Computed values

gallium zinc oxide (amorphous, 1 Ga per 1 Zn), O atom (neighbours Ga at 1.85 Å (which has 4 O), Ga at 1.85 Å (3 O), Zn at 1.96 Å (4 O); 3.36 Å from the defect) at an O vacancy (charge +1; the missing O was bonded to 3 Ga; nearest metals Ga at 1.8 Å, Ga at 2.0 Å, Ga at 2.1 Å, Zn at 3.3 Å and Zn at 3.6 Å) by HSE06 on r2SCAN geometries (remark: a learned potential made the glass; this form is never the stable one in HSE06) -> s contribution to the local spin moment in the PAW sphere 0.008 electrons, atomic p spin population (PAW sphere) 0.063 electrons
glassy InGaZnO$_4$, In atom (neighbours O at 2.08, 2.09, 2.17, 2.22, 2.25 and 2.29 Å; nearest metal Zn at 3.13 Å; 5.13 Å from the defect) at interstitial H (charge 0; as H on metal; nearest metals Zn at 1.7 Å, Zn at 1.7 Å, Ga at 3.1 Å, Ga at 3.2 Å and Zn at 3.4 Å) by LAK on r2SCAN geometries (remark: a learned potential made the glass; the structure isn't a minimum in HSE06; this form is never the stable one in HSE06) -> s contribution to the local spin moment in the PAW sphere -0.001 electrons, atomic p spin population (PAW sphere) -0.001 electrons, d spin density integrated over the atom's PAW sphere 0.001 electrons
gallium zinc oxide (amorphous, 1 Ga per 5 Zn), O atom (neighbours Zn at 1.96 Å (which has 3 O), Zn at 2.01 Å (3 O), Zn at 2.03 Å (4 O), Zn at 2.20 Å (4 O); 2.89 Å from the defect) at an O vacancy (charge +1; the missing O was bonded to 4 Zn; nearest metals Zn at 1.6 Å, Zn at 2.1 Å, Zn at 2.7 Å, Zn at 2.7 Å and Ga at 3.2 Å) by LAK on r2SCAN geometries (remark: a learned potential made the glass; this form is never the stable one in HSE06) -> s contribution to the local spin moment in the PAW sphere 0.007 electrons, atomic p spin population (PAW sphere) 0.053 electrons
indium gallium oxide (amorphous, 2 In per 1 Ga), In atom (neighbours O at 2.14, 2.15, 2.17, 2.19 and 2.21 Å; nearest metal Ga at 3.31 Å; 4.74 Å from the defect) at an O vacancy (charge +1; the missing O was bonded to 3 In; nearest metals In at 1.9 Å, In at 2.1 Å, In at 2.3 Å, In at 3.4 Å and In at 3.4 Å) by r2SCAN meta-GGA (remark: a learned potential made the glass; this form is never the stable one in HSE06) -> s contribution to the local spin moment in the PAW sphere 0.006 electrons, atomic p spin population (PAW sphere) 0.003 electrons, d spin density integrated over the atom's PAW sphere 0.001 electrons
amorphous In-Ga-Zn-O (In:Ga:Zn = 1:4:1), Zn atom (neighbours O at 1.86, 1.93 and 2.20 Å; nearest metal Ga at 2.62 Å; 1.65 Å from the defect) with the most spin in its sphere at an O vacancy (charge +1; the missing O was bonded to 1 Ga and 2 Zn; nearest metals Zn at 1.6 Å, Ga at 2.0 Å, Zn at 2.2 Å, Ga at 3.2 Å and In at 3.6 Å) by r2SCAN meta-GGA (remark: a learned potential made the glass; this form is never the stable one in HSE06) -> s contribution to the local spin moment in the PAW sphere 0.075 electrons, atomic p spin population (PAW sphere) 0.072 electrons, d spin density integrated over the atom's PAW sphere 0.006 electrons
amorphous In-Ga-Zn oxide (In:Ga:Zn = 1:3:2), O atom (neighbours Ga at 1.82 Å (which has 3 O), Ga at 1.88 Å (5 O), Zn at 2.22 Å (5 O); 3.01 Å from the defect) at an O vacancy (charge +1; the missing O was bonded to 1 In and 2 Ga; nearest metals Ga at 1.8 Å, Ga at 1.9 Å, In at 2.7 Å, Zn at 3.4 Å and In at 3.5 Å) by LAK on r2SCAN geometries (remark: a learned potential made the glass; this form is never the stable one in HSE06) -> s contribution to the local spin moment in the PAW sphere 0.007 electrons, atomic p spin population (PAW sphere) 0.064 electrons
glassy Ga$_2$O$_3$, O atom (neighbours Ga at 1.85 Å (which has 4 O), Ga at 1.98 Å (5 O), Ga at 2.02 Å (4 O); 2.79 Å from the defect) at an O vacancy holding one H (charge 0; as H on metal; the missing O was bonded to 3 Ga; nearest metals Ga at 1.8 Å, Ga at 2.0 Å, Ga at 2.1 Å, Ga at 3.2 Å and Ga at 3.4 Å) by HSE06 on r2SCAN geometries (remark: a learned potential made the glass; this form is never the stable one in HSE06) -> s contribution to the local spin moment in the PAW sphere 0.012 electrons, atomic p spin population (PAW sphere) 0.134 electrons
amorphous In-Ga-Zn-O (In:Ga:Zn = 1:2:1), Ga atom (neighbours O at 1.86, 1.87 and 1.94 Å; H at 2.19 Å; nearest metal Zn at 2.72 Å; 1.88 Å from the defect) with the most spin in its sphere at an O vacancy holding one H (charge 0; as H on metal; the missing O was bonded to 2 In and 1 Ga; nearest metals Zn at 1.7 Å, Ga at 1.9 Å, In at 2.4 Å, In at 2.5 Å and In at 3.8 Å) by HSE06 on r2SCAN geometries (remark: a learned potential made the glass; it may ionize in a larger cell; this form is never the stable one in HSE06) -> s contribution to the local spin moment in the PAW sphere 0.132 electrons, atomic p spin population (PAW sphere) 0.093 electrons, d spin density integrated over the atom's PAW sphere 0.006 electrons